Simulation summary

optB88-vdW//rev-vdW-DF2 gives AlH3(N(CH3)3) adsorbed on Al/Rh-terminated RhAl(110) precovered with 11.9 F per nm² (periodic surface cell of 1.01 square nanometres) (remark: the same calculation in rev-vdW-DF2 missed its lab check on clean surfaces; the surface itself rearranges; the layer rearranges into a lower form than its reference; an adsorbed state may be short-lived; it may split as it lands; the layer has a lower arrangement that the search missed; may include a further rebuilding of the surface) an adsorption energy (negative if bound) of -4.18 eV.

r²SCAN+rVV10//rev-vdW-DF2 predicts that adsorbed SiHCl3 on tetragonal WSi2(112) (Si termination, 14.5 F/nm² preadsorbed) (periodic surface cell of 1.24 square nanometres) (remark: the same calculation in rev-vdW-DF2 missed its lab check on clean surfaces; the surface itself rearranges; the layer rearranges into a lower form than its reference; the layer has a lower arrangement that the search missed; may include a further rebuilding of the surface) has an adsorption energy (negative if bound) of -0.44 eV and a change in adsorption energy from the clean surface (positive if weaker) of -0.02 eV.

optB88-vdW//rev-vdW-DF2 predicts that AlH3(N(CH3)3) adsorbed on Al-terminated Ni2Al3(10-11) (remark: the same calculation in rev-vdW-DF2 missed its lab check) has an adsorption energy (negative if bound) of -2.03 eV and a formation energy (against Al(s), CH4(g), NH3(g) and H2(g)) of 0.36 eV.

rev-vdW-DF2 predicts that Ru(acac)3 adsorbed on Ru(0001) precovered with 23.9 B per nm² (1.59 nm² cell, acac: acetylacetonate) (remark: this method missed its lab check on clean surfaces; the search may have missed a lower arrangement of the layer) has an adsorption energy (negative if bound) of -1.92 eV and a change in adsorption energy from the clean surface (positive if weaker) of 1.23 eV.

RPBE//rev-vdW-DF2 predicts that Al(CH3)3 adsorbed on Al-terminated RuAl(100) precovered with 5.6 Cl per nm² (periodic surface cell of 1.07 square nanometres) (remark: the same calculation in rev-vdW-DF2 missed its lab check on clean surfaces; the search may have missed a lower arrangement of the layer) has an adsorption energy (negative if bound) of -0.07 eV and a change in adsorption energy from the clean surface (positive if weaker) of 0.48 eV.

rev-vdW-DF2 gives MoO2Br2 adsorbed on Mo(321) with an Br precoverage of 6.3 nm⁻² (periodic surface cell of 1.11 square nanometres) (remark: this method missed its lab check on clean surfaces; the layer rearranges into a higher form than its reference, and a lower one may exist) an adsorption energy (negative if bound) of -3.57 eV.

r²SCAN+rVV10//rev-vdW-DF2 predicts that Al(CH3)3 on the Rh(111) surface at a hexafluoroacetylacetonate precoverage of 1.3 nm⁻² (1.57 nm² cell, hfac: hexafluoroacetylacetonate) (remark: the same calculation in rev-vdW-DF2 missed its lab check on clean surfaces; an adsorbed state may be short-lived; the slab's lower magnetic state isn't used) has an adsorption energy (negative if bound) of -2.80 eV.

ωB97M-V//r²SCAN+rVV10 predicts that EtSH adsorbed on α-cristobalite SiO2(101) with 4.9 NH2 per nm² (coverage 0.61 per nm², intact) (remark: not checked against measurements; the surface is metastable, as it has a lower form) has an adsorption energy (negative if bound) of -0.55 eV.

RPBE//rev-vdW-DF2 predicts that Ni(CH2CHCH2)2 on the Ni/Si-terminated (111) surface of NiSi at an initial I coverage of 5.2 atoms nm⁻² (periodic surface cell of 1.16 square nanometres) (remark: the same calculation in rev-vdW-DF2 missed its lab check on clean surfaces; the layer rearranges into a higher form than its reference, and a lower one may exist) has an adsorption energy (negative if bound) of 1.81 eV and a change in adsorption energy from the clean surface (positive if weaker) of 3.59 eV.

r²SCAN+rVV10//rev-vdW-DF2 gives ScCp2Cl adsorbed on Al/Sc-terminated Al3Sc(111) precovered with 10.3 H per nm² (periodic surface cell of 2.03 square nanometres) (remark: the same calculation in rev-vdW-DF2 missed its lab check on clean surfaces) an adsorption energy (negative if bound) of -1.15 eV and a change in adsorption energy from the clean surface (positive if weaker) of 0.26 eV.

ωB97M-V//r²SCAN+rVV10 predicts that N2O adsorbed on fluorinated bixbyite Y2O3(111) with 3.1 bridging F per nm² (molecular adsorbate, areal density 0.52 nm⁻²) (remark: not checked against measurements) has an adsorption energy (negative if bound) of -0.51 eV.

r²SCAN+rVV10 predicts that MoO2Cl2 adsorbed on bare 4H-SiC(11-20) (coverage 0.93 per nm², intact) (remark: this method missed its lab check; partly dissociated, with a bond stretched by over 18%) has an adsorption energy (negative if bound) of -5.13 eV.

r²SCAN+rVV10//rev-vdW-DF2 predicts that Ni(acac)2 adsorbed on Al-terminated NiAl(100) (acac: acetylacetonate) (remark: the same calculation in rev-vdW-DF2 missed its lab check) has an adsorption energy (negative if bound) of -7.03 eV and a formation energy (against Ni(s), CH4(g), H2O(g) and H2(g)) of 5.39 eV.

r²SCAN+rVV10//rev-vdW-DF2 predicts that SiH3N(CH3)2 adsorbed on silicon-terminated NbSi2(10-12) after deposition of 13.7 at./nm² of silicon (periodic surface cell of 1.53 square nanometres) (remark: the same calculation in rev-vdW-DF2 missed its lab check on clean surfaces; the surface itself rearranges; the layer has a lower arrangement that the search missed) has an adsorption energy (negative if bound) of -1.11 eV.

optB88-vdW//rev-vdW-DF2 predicts that SiH3CH3/NiSi2(111) (Si termination, PF3 precoverage 1.7 nm⁻²) (periodic surface cell of 1.15 square nanometres) (remark: the same calculation in rev-vdW-DF2 missed its lab check on clean surfaces) has an adsorption energy (negative if bound) of -0.42 eV and a change in adsorption energy from the clean surface (positive if weaker) of -0.08 eV.

RPBE-D3//r²SCAN+rVV10 predicts that SiMe3Cl adsorbed on bare monoclinic ZrO2(001) (molecular adsorbate, areal density 0.93 nm⁻²) (remark: not checked against measurements; the surface is metastable, as it has a lower form; at best metastable, as a reacted form is lower in r2SCAN+rVV10; a bond of the surface opens) has an adsorption energy (negative if bound) of -0.94 eV.